Computed values

| Formula | Case | Theory | Remark | log10 of the rate constant (s⁻¹) for reaction from the adsorbed state at 300 °C | log10 of the rate constant (s⁻¹) for reaction from the adsorbed state at 400 °C |
|---|---|---|---|---|---|
| α-cristobalite SiO2(101) with 4.9 single silanols per nm² | reaction O-H* + Si2Cl6 → O-SiCl3* + SiHCl3 (first ligand exchange; SiCl3 = trichlorosilyl), 1.63 nm² cell | transition-state theory on HSE06-D3(BJ)//r2SCAN+rVV10 with a CCSD(T) cluster correction | r2SCAN+rVV10 missed its lab check on barriers; a higher saddle may lie on the way | -1.7 | 0.3 |